First-principles data

crystal  symmetry  theory  formation energy [eV per atom]  experimental value
Mn3Se2S  Cmcm  r2SCAN+rVV10  -0.98  -
Fe3Na8S8  C2  DFT (PBEsol)  -0.85  -
InCuLa2Se5  Cmc21  r2SCAN+rVV10  -1.52  -
huntite-type yttrium iron borate  R32  DFT (r2SCAN)  -2.41  -
zirconia (ZrO2)  P42/m  DFT (PBE)  -3.27  ZrO2 (baddeleyite, P21/c): formation enthalpy = -1101 kJ/mol (298.15 K)
PtIrMnTi  F-43m  r2SCAN+rVV10  -0.73  -
MgScSi  I4/mmm  DFT (r2SCAN)  -0.53  -
Sr4MnBi3O  P4/nmm  DFT (r2SCAN)  -1.26  -
Dy4Os7Sn6  Im-3m  DFT (r2SCAN)  -0.21  -
Ti2MnO4F3  Pmmm  r2SCAN+rVV10  -3.12  -
Fe2O3  Cmc21  DFT (PBE)  -1.28  Fe2O3 (R-3c): formation enthalpy = -823 kJ/mol (298 K)
Ag3I5  R-3m  r2SCAN+rVV10  -0.17  -
ZnLi2B2O5  P21  hybrid DFT (HSE06)  -2.27  -
AcAg2BS4  I-42m  DFT (PBE)  -0.86  -
MgNaAs  F-43m  r2SCAN+rVV10  -0.70  -
AlLiSi2O6  P1  DFT (r2SCAN)  -3.00  AlLiSi2O6 (α-spodumene, C2/c): formation enthalpy = -3055 kJ/mol
CuGe4P3  Pmm2  DFT (r2SCAN)  -0.09  -
Al2TlTeBr5  Pm  HSEsol  -1.06  -
Mn2KO4  C2/m  DFT (PBE)  -1.73  -
Sr2CaWO6  Imm2  DFT (r2SCAN)  -2.99  -
FeLa3O5  Pm  r2SCAN+U  -3.20  -
CuTiF7  Imma  DFT (r2SCAN)  -2.70  -
aluminum oxybromide (AlOBr)  P21/c  r2SCAN+D4  -2.38  -
Ta3Na2Se9  Amm2  DFT (r2SCAN)  -0.92  -
LuPaIr2  P21/c  DFT (PBEsol)  -0.86  -
CoAsTe  P21/c  DFT (PBEsol)  -0.32  -
4H-barium ruthenate  P63/mmc  DFT (r2SCAN)  -2.05  -
CsCaBiCl6  P312  r2SCAN+rVV10  -2.02  -
TlICl4  P-1  DFT (r2SCAN)  -0.63  -
Tl4GeS4  Cc  DFT (r2SCAN)  -0.51  -
PbRhZrLi  F-43m  DFT (r2SCAN)  -0.33  -
LiCa2P  P63/mmc  DFT (PBE)  -0.72  -